Simulation summary

CaLaO2(O2) (Cm)
functional: GW (G0W0 from HSE06)
theoretical smallest valence-to-conduction band separation at the same k-point: 3.33 eV
separation of the spin-resolved valence band edges Ev↑ and Ev↓: 0.11 eV
energy separation between the spin-up and spin-down conduction band minima: 3.53 eV
spectral weight of the quasiparticle peak at the VBM: 0.76
renormalisation factor Z at the conduction-band minimum: 0.76

WCr5 (Cmmm)
functional: DFT-r2SCAN
unscreened plasma frequency: 3.20 eV
root-mean-square Fermi velocity: 5.42 ×10⁵ m/s
resistivity–mean free path product (ρλ): 27.4 ×10⁻¹⁶ Ω m²
plasma frequency along the direction where it is lowest: 2.79 eV
plasma frequency along the direction where it is highest: 3.45 eV
ρ0λ along the best axis: 23.4 ×10⁻¹⁶ Ω m²

Ba2CaO2Cl2 (I4/mmm)
functional: r²SCAN shifted to the HSE06 gap
long-wavelength limit of the optical refractive index n∞: 1.82
optical dielectric constant: 3.31
n(589 nm): 1.85
optical anisotropy Δn in the long-wavelength limit: 0.017
Δn at 589 nm: 0.020
Vd: 41

Y2ScInS6 (R3)
functional: DFT-r2SCAN
energy above hull (E_hull): 52 meV atom⁻¹
cohesive energy per atom: 5.14 eV atom⁻¹
density ρ: 3.75 g/cm^3

Sb2O3 (C2/m)
functional: r²SCAN+rVV10
formation energy: -1.4 eV atom⁻¹
expt.: Sb4O6 (senarmontite, Fd-3m): formation enthalpy = -344.3 kcal/mol (298 K)

Ni7AlAs2Te2 (I4/mmm)
functional: DFT-r2SCAN
bare Drude plasma energy: 4.78 eV
lowest principal unscreened plasma frequency: 1.63 eV
lowest plasmon energy: 19.07 eV
−Re(ε)/Im(ε) at a wavelength of 633 nm: 0.61
solar absorptance of an opaque sample: 32 %
luminous transmittance T_lum for a 10 nm thin film: 26 %

ScZr5Al3 (P63/mcm)
functional: DFT-r2SCAN
shear modulus G: 58.2 GPa
Young's modulus E: 146 GPa
transverse contraction ratio: 0.26
density ρ: 5.20 g/cm^3
bulk modulus: 101 GPa
A^U: 0.19

Sr7ZrSi6O21 (R-3)
functional: DFT-r2SCAN
average volume per atom: 15 A^3/atom

BaYMgNbO6 (P1)
functional: DFT-r2SCAN
electron effective mass at 2° from [101]: 1.2 m₀
electron effective mass at 10° from [10−1]: 6.2 m₀
effective electron mass at 10° to the b* axis: 12 m₀

Sr3CaCu (Pm-3m)
functional: DFT-r2SCAN
imaginary dielectric function ε2 (interband only) at 3 eV: 2.9
imaginary dielectric function ε2 (interband only) at 5 eV: 1.8

FePt2O6 (P-31m)
functional: DFT-HSE06
theoretical energy gap for one spin direction: 2.68 eV

Cs3KAu2O (Immm)
functional: DFT-r2SCAN
average volume per atom: 39 A^3/atom

Cs3AgCo2Br8 (P-3m1)
functional: r²SCAN+U+rVV10
average Bader charge of Cs: 0.86 e
average Bader charge of Ag: 0.56 e
average Bader charge of Co: 1.07 e
average Bader charge of Br: -0.66 e

ScCu5 (P6/mmm)
functional: DFT-r2SCAN
worst-axis ρ0λ: 13.4 ×10⁻¹⁶ Ω m²

K2Cr3O10 (P21/c)
functional: DFT-HSE06
theoretical E_gap: 3.5 eV

SrCaGa3 (Cmcm)
functional: DFT-r2SCAN
absorption cross section per particle volume (C_abs/V) for a small sphere immersed in water, 400 to 700 nm: 20 μm²/μm³
absorption cross section per particle volume (C_abs/V) for a small sphere immersed in water, 700 to 1350 nm: 6.4 μm²/μm³

La2PtSi (Amm2)
functional: DFT-r2SCAN
average Bader charge of La: 1.43 e
average Bader charge of Pt: -1.71 e
average Bader charge of Si: -1.14 e

LaCoRhAs2 (P4/nmm)
functional: DFT-r2SCAN
electric field gradient Vzz at La: -1.93 ×10²¹ V/m²
asymmetry parameter η of the La EFG tensor: 0.00
modulus of the lanthanum nuclear quadrupole coupling e²Qq/h: 9.63 MHz
highest La NQR frequency: 2.06 MHz
electric field gradient Vzz at Co: -3.83 ×10²¹ V/m²
asymmetry parameter η of the Co EFG tensor: 0.00

Ba3Sr6Ca2 (C2/m)
functional: DFT-r2SCAN
logarithmic volume derivative of the magnetic moment: 0.04
bulk modulus: 10.6 GPa

Sc3NbO (Pm-3m)
functional: DFT-r2SCAN
color coordinate L*: 78
a* coordinate in CIELAB color space: -4
b*: -1
CIELAB chroma C*: 4

RbK2YCl6 (R3)
functional: r²SCAN+rVV10
average volume per atom: 33 A^3/atom

Rb3Pm2ErS6 (C2/m)
functional: r²SCAN+rVV10
remark: 4f levels left out
energy above hull (E_hull): 4 meV atom⁻¹
density ρ: 4.50 g/cm^3

ScCuGe (Pnma)
functional: DFT-r2SCAN
formation energy: -0.7 eV atom⁻¹

C16H14CuIN2S3 (P-1)
functional: r²SCAN+rVV10
mean atoms-in-molecules (AIM) basin volume for N: 13.3 Å^3
mean atoms-in-molecules (AIM) basin volume for H: 6.3 Å^3
mean atoms-in-molecules (AIM) basin volume for Cu: 14.7 Å^3
mean atoms-in-molecules (AIM) basin volume for C: 10.4 Å^3
mean atoms-in-molecules (AIM) basin volume for S: 25.9 Å^3
mean atoms-in-molecules (AIM) basin volume for I: 49.0 Å^3